Simulation summary

At the PBEsol level, Ti$_{10}$Ge$_5$Si (space group Amm2, No. 38) (+3% biaxial strain parallel to (100)) shows a longest distance from Ti to its first shell of neighbours of 3.395 Å and a strain normal to the (100) plane of -1.043 %.

At the PBEsol level, TiZr$_2$N$_3$ (space group P2$_1$/m, No. 11) (-1% biaxial strain parallel to (010)) shows a longest distance from Ti to its first shell of neighbours of 2.183 Å and a strain normal to the (010) plane of 0.685 %.

At the r²SCAN level, HfTi5Si6 (space group Pmmm) (at 10 GPa) shows a longest distance from Ti to its first shell of neighbours of 2.828 Å and a change in volume of -6.463 %.

According to r²SCAN, NbTi$_4$N$_5$ (space group C2/m, No. 12) (+1% biaxial strain parallel to (010)) has a longest distance from Ti to its first shell of neighbours of 2.165 Å and a strain normal to the (010) plane of -0.689 %.

At the PBE level, TiZrSi$_4$ (space group F222, No. 22) shows a longest distance from Ti to its first shell of neighbours of 3.302 Å.

According to PBE, IrRuTi$_2$O$_8$ (space group Cmm2, No. 35) (-1% [010] uniaxial strain) has a longest distance from Ti to its first shell of neighbours of 2.047 Å and a mean transverse strain of 0.271 %.

According to r²SCAN, Ti$_6$ZrN$_7$ (space group C2/m, No. 12) (+0.8% biaxial strain parallel to (001)) has a longest distance from Ti to its first shell of neighbours of 2.227 Å and a strain normal to the (001) plane of -0.495 %.

According to PBEsol, Ti$_2$TaZrSi$_4$ (space group Cmmm, No. 65) (-0.5% [100] uniaxial strain) has a longest distance from Ti to its first shell of neighbours of 2.921 Å and a mean transverse strain of 0.157 %.